Computed values

r²SCAN on r²SCAN+rVV10 geometries gives a surface O atom (bonded to Si, and to Si of the adsorbate; 0.3 Å below the adsorbate-free surface's top heavy atom; one of 2 alike) beside the adsorbed product of the step O-H* + O-SiMe2(NMe2)* → (O)2SiMe2* + HNMe2 (earlier: SiMe2(NMe2)2 binds at O-H and loses NMe2 as HNMe2) on amorphous SiO<sub>2</sub> with 4.1 OH groups/nm² (coverage 0.69 × 10¹⁴ cm⁻²) (remark: one small patch, and a learned potential made the glass; the surface is metastable, as it has a lower form; the product may have lower forms) a Q<sub>Bader</sub> of O (ground state) of -1.62 e, a final-state partial charge on O from Bader analysis, including the charge of the core hole of -0.90 e and a spread of initial-state O 1s binding-energy shifts over like sites (maximum minus minimum) of 0.25 eV.
r²SCAN on r²SCAN+rVV10 geometries predicts that a surface O atom (bonded to H and Hf, and to Mo of the adsorbate; accepting an H bond from O; 1.8 Å below the adsorbate-free surface's top heavy atom) beside the adsorbed product of the step O-H* + MoO2Cl2 → O-MoO2Cl* + HCl on amorphous HfO<sub>2</sub> with 6.7 OH groups/nm² (coverage 0.84 × 10¹⁴ cm⁻²) (remark: one small patch, and a learned potential made the glass; the product may have lower forms) has a Q<sub>Bader</sub> of O (ground state) of -1.28 e and a final-state partial charge on O from Bader analysis, including the charge of the core hole of -0.84 e.
r2SCAN meta-GGA gives a defect pair of an O vacancy and substitutional Cl on the O site in monoclinic ZrO<sub>2</sub> (charge +3, on the O site with 3 Zr at 2.05 to 2.16 Å, atom: O with 4 Zr at 2.03 to 2.33 Å, 3.0 Å from the defect) a QTAIM atomic charge of O in the ground state of -1.33 e and a defect-induced change in the Bader charge on oxygen of 0.03 e.
r2SCAN meta-GGA predicts that a defect pair of substitutional N on the O site and substitutional Mg on the Hf site in ordered Hf<sub>0.5</sub>Zr<sub>0.5</sub>O<sub>2</sub> [Pc, monoclinic] (polar orthorhombic phase, alternating Hf/Zr (001) layers, charge state -1, O site coordinated by 2 Hf (2.04–2.14 Å) and 1 Zr (2.17 Å)) has a net Bader charge of one oxygen atom located 4.0 Å from the centre of the defect of -1.33 e and a net Bader charge of one zirconium atom located 4.2 Å from the centre of the defect of 2.66 e.
r2SCAN meta-GGA gives a defect pair of interstitial H and substitutional Mg on the Ti site in anatase (TiO<sub>2</sub>) (net charge -1 e) a net Bader charge of one oxygen atom located 3.2 Å from the centre of the defect of -1.19 e, a net Bader charge of one oxygen atom located 3.3 Å from the centre of the defect of -1.18 e, a net Bader charge of one titanium atom located 3.7 Å from the centre of the defect of 2.32 e, a net Bader charge of one oxygen atom located 4.2 Å from the centre of the defect of -1.18 e, a net Bader charge of one titanium atom located 4.3 Å from the centre of the defect of 2.32 e and a net Bader charge of one titanium atom located 4.5 Å from the centre of the defect of 2.31 e.
r2SCAN meta-GGA predicts that N on O's site next to a vacancy of O in alpha-Al2O3 [R-3c] (charge -1, atom: O with 4 Al at 1.83 to 2.02 Å, 2.6 Å from the defect) has a QTAIM atomic charge of O in the ground state of -1.69 e and a defect-induced change in the Bader charge on oxygen of -0.02 e.
r2SCAN meta-GGA gives a defect pair of an In vacancy and substitutional Al on the Ga site in InGaZnO<sub>4</sub> [P2/m, monoclinic] (row-ordered Ga/Zn, charge state -3, at the In site coordinated by 6 O (2.15–2.21 Å)) a net Bader charge of one oxygen atom located 3.1 Å from the centre of the defect of -1.44 e, a net Bader charge of one oxygen atom located 3.2 Å from the centre of the defect of -1.26 e, a net Bader charge of one oxygen atom located 3.3 Å from the centre of the defect of -1.29 e, a net Bader charge of one indium atom located 3.7 Å from the centre of the defect of 1.93 e, a net Bader charge of one oxygen atom located 3.8 Å from the centre of the defect of -1.37 e and a net Bader charge of one oxygen atom located 4.2 Å from the centre of the defect of -1.29 e.
r²SCAN on r²SCAN+rVV10 geometries predicts that an O atom (in C2H3O; bonded to C, and to Si of the surface) of reacted acetic acid (split into C2H3O (on N and Si) and OH (on Si)) on pristine β-Si<sub>3</sub>N<sub>4</sub>(0001) (coverage 0.67 × 10¹⁴ cm⁻²) (remark: the surface is metastable, as it has a lower form; other products may be lower; less sure, as electrons probably drifted into a level that the hole pulls down) has a final-state partial charge on O from Bader analysis, including the charge of the core hole of -0.80 e and an increase in the adsorbate's Bader electron population with the core hole (an overestimate of the charge transfer) of 0.44.
r²SCAN on r²SCAN+rVV10 geometries gives a surface O atom (bonded to H and Si, and to In of the adsorbate; donating an H bond to O; level with the adsorbate-free surface's top heavy atom) beside intact adsorbed InMe3 on Si(100)-(2×1) with one OH and one H coadsorbed on each dimer in a non-alternating arrangement along the row (coverage 0.85 × 10¹⁴ cm⁻²) a Q<sub>Bader</sub> of O (ground state) of -1.49 e and a final-state partial charge on O from Bader analysis, including the charge of the core hole of -0.92 e.